DFT results

formula & symmetry & functional & remark & formation energy [eV/atom] \\
\hline
Sn₄B₂TeSe & P6̄m2, no. 187 & SCAN & doubtful: it includes the strain energy of another functional's geometry & 0.41 \\
La₂AlGaO₆ & R3̄, no. 148 & SevenNet-0 (machine-learned potential) & - & -3.02 \\
InGeSb & R3m & RPA@r²SCAN & doubtful: it includes the strain energy of another functional's geometry & 0.16 \\
Sr₂Te₃ & P1̄, no. 2 & r²SCAN+D3(BJ) & - & -1.53 \\
Li₃GdSb₂ & P3̄m1, no. 164 & HSE06 & doubtful: it includes the strain energy of another functional's geometry & -0.95 \\
Hf₂AlO₅ & Cmcm, no. 63 & LDA & doubtful: it includes the strain energy of another functional's geometry & -3.56 \\
SbB₄P₅ & R3m, no. 160 & r2SCAN & - & -0.24 \\
HfMn₂P₂ & I4/mmm, no. 139 & r2SCAN & - & -0.69 \\
K₂NiPbO₄ & P2/m, no. 10 & HSE06 & - & -1.23 \\
IrSn & Pm3̄m, no. 221 & optB88-vdW & doubtful: it includes the strain energy of another functional's geometry & 0.14 \\
Cd6S2SeTe3 & C2/m & TM & doubtful: it includes the strain energy of another functional's geometry & -0.39 \\
CsBaP & F4̄3m, no. 216 & HSE06 & - & -0.60 \\
Co₂Zn₂GaSn & Amm2, no. 38 & r2SCAN & - & -0.05 \\
YInPbCl₆ & P312, no. 149 & HSE06 & - & -1.72 \\
MoWTe₄ & P6̄m2, no. 187 & LDA & doubtful: it includes the strain energy of another functional's geometry & -0.19 \\
CaAl2Sb & P4/mmm & r2SCAN & - & -0.23 \\
CsLiSe & Cmcm, no. 63 & PBEsol & - & -1.01 \\
ScTiRu₆B & P4/nmm, no. 129 & LDA & doubtful: it includes the strain energy of another functional's geometry & -0.25 \\
Hf3ZrO2 & C2/m & HSE06 & - & -1.81 \\
BeHgCuSe3 & Imm2 & PET-OMat-S (machine-learned potential) & - & -0.31 \\
V₃Re₄Si & Pmmm, no. 47 & PBEsol & - & -0.34 \\
Mg2Ga2S5 & P-3m1 & PET-OMat-S+D3(BJ) (machine-learned potential) & - & -1.14 \\
Cd5SSeTe3 & R3m & r2SCAN & - & -0.61 \\
Ta₃Sn & Pm3̄n, no. 223 & HSE06 & - & -0.13 \\
Zn3SnSe2Te2 & P4/mmm & mBEEF & doubtful: it includes the strain energy of another functional's geometry & -0.17 \\
CaSnZn₂O₄ & Pmm2, no. 25 & PBEsol & - & -1.70 \\
Hf3Fe4Sn & R-3m & RPA@r²SCAN & - & -0.30 \\
Fe₃IrN & Pm3̄m, no. 221 & r2SCAN & doubtful & -0.08 \\
BaSrZrTaO₆ & P4/nmm, no. 129 & r²SCAN+D3(BJ)-ATM & - & -3.40 \\
SrSnZr₂O₆ & R3, no. 146 & HSE06 & - & -2.96 \\
RbPbBi & P6₃mc, no. 186 & LDA & doubtful: it includes the strain energy of another functional's geometry & -0.25 \\
molybdenum phosphide & P6₃/mmc, no. 194 & BEEF-vdW & - & -0.59 \\